Calculated properties

We ran HSE06 hybrid DFT on the (100) surface of CsHO [Pnma] (4.4 Å film) and found that its distance between the film's outermost nuclei is 4.148 Å and its shortest distance between two atoms is 0.958 Å. When BZrN2Cl(100) surface [I-4m2, tetragonal] (thickness t = 3.9 Å) is calculated with r2SCAN meta-GGA (remark: doubtful), the distance between the film's outermost nuclei is 7.357 Å. We ran r2SCAN meta-GGA on Ag2H2F5(010) surface [Immm, orthorhombic] (thickness t = 4.8 Å) and found that its distance between the film's outermost nuclei is 3.388 Å and its shortest distance between two atoms is 0.970 Å. We ran r2SCAN meta-GGA on the (11-20) surface of Li2HCl [R-3m] (11.6 Å film) (remark: doubtful) and found that its distance between the film's outermost nuclei is 10.81 Å and its shortest distance between two atoms is 1.931 Å. When TlCrVI6(11-20) surface [P312, trigonal] (thickness t = 3.5 Å) is calculated with DFT (PBEsol) (remark: doubtful: a label or description may not fit the structure that was computed), the distance between the film's outermost nuclei is 3.959 Å. When RbH2OF(010) surface [Pnma, orthorhombic] (thickness t = 8.3 Å) is calculated with DFT (PBEsol), the distance between the film's outermost nuclei is 6.653 Å and the shortest distance between two atoms is 1.002 Å. When K2CdSbH(100) surface [P2_1/m, monoclinic] (thickness t = 21.2 Å) is calculated with HSE06 hybrid DFT, the distance between the film's outermost nuclei is 19.68 Å and the shortest distance between two atoms is 1.907 Å. We ran DFT (PBEsol) on the (11-20) surface of KInH [R-3m] (5.1 Å film) and found that its distance between the film's outermost nuclei is 2.802 Å and its shortest distance between two atoms is 1.916 Å.